CaCu2S2 [P-3m1] | AFQMC | cohesive energy 4.063 eV atom⁻¹
MgCu$_{2}$Zn$_{2}$O$_{5}$ [R3m], lattice fixed to that of MgCd$_{2}$Zn$_{2}$O$_{5}$ | r2SCAN | density of states within about 0.2 eV of the Fermi energy 0.676 states/eV per atom
Y$_{2}$PdCuAl$_{4}$ [Amm2] | PBEsol | average volume per atom 18 Å³ per atom
In2Ga3AlN6 [P3m1] | LDA (remark: doubtful: it includes the strain energy of another functional's geometry) | heat of formation -0.7 eV atom⁻¹